When orthorhombic YSi$_6$ (space group No. 63) is calculated with the learned potential PET-MAD, at its own relaxed structure and not DFT's, the V$_0$ (MLIP-relaxed structure) is 18.02 Å^3/atom, the MLIP formation energy (MLIP-relaxed structures) is -0.010 eV atom⁻¹ and the ΔE$_{MLIP}$ vs. competing phases (all phases MLIP-relaxed) is 266 meV per atom.
When trigonal ZnGaAsPo (space group No. 156) is calculated with DFT (r2SCAN), the theoretical density is 6.46 g/cm3, the formation energy with respect to competing phases is 90 meV per atom, the crystal binding energy relative to isolated atoms is 2.63 eV atom⁻¹ and the density of states at the Fermi level is 0.02 per eV per atom.
We ran DFT (r2SCAN) on RbCuHfS3 (space group Cmcm) and found that its mean atomic volume is 22.4 Å^3/atom.
We ran r²SCAN+U on monoclinic FeSiO$_4$ (space group No. 15) and found that its shear modulus G is 68 GPa and its E is 170 GPa.
We ran PET-OMat, harmonic, on a structure that the potential relaxed and DFT didn't on triclinic LaNiInRuO$_6$ (space group No. 2) and found that its frequency of the softest zone-centre optic mode with a machine-learning interatomic potential (negative when imaginary) is 45 cm-1, its highest Γ-point phonon frequency without LO-TO splitting (machine-learning potential) is 613 cm-1, its MLIP-predicted frequency of the softest cell-doubling mode (negative for an unstable mode) is 37 cm-1, its wavenumber of the largest imaginary mode from a machine-learned force field (written as negative, 0 if absent) is 0 cm-1, its maximum phonon frequency (machine-learning potential) is 620 cm-1 and its average phonon frequency from a machine-learning interatomic potential is 299 cm-1.
We ran DFT (r2SCAN) on trigonal Mn$_{19}$Pb$_4$As$_{10}$ (space group No. 164) and found that its shear modulus G is 28 GPa and its E is 72 GPa.
We ran DFT (r2SCAN) on U2TiC2 (space group C2/m) and found that its mean atomic volume is 14.4 Å^3/atom.
We ran r²SCAN, by a search for non-collinear orders on hexagonal FeRu$_2$Pd (space group No. 187) and found that its net magnetisation with non-collinear spins allowed is 0.00 μB per formula unit.
We ran DFT (r2SCAN) on orthorhombic In$_3$Al$_2$N$_5$ (space group No. 33) and found that its mean atomic volume is 13.7 Å^3/atom.
When trigonal Ti$_3$Nb$_5$S$_{12}$ (space group No. 150) is calculated with DFT (r2SCAN), the formation enthalpy is -1.48 eV atom⁻¹.
When cubic LiPd$_6$In$_2$B (space group No. 225) is calculated with DFT (r2SCAN), the mean atomic volume is 15.3 Å^3/atom.
When Sc2HfN (space group C2221) is calculated with DFT (r2SCAN), the theoretical density is 6.59 g/cm3, the formation energy with respect to competing phases is 157 meV per atom, the crystal binding energy relative to isolated atoms is 5.75 eV atom⁻¹ and the density of states at the Fermi level is 0.69 per eV per atom.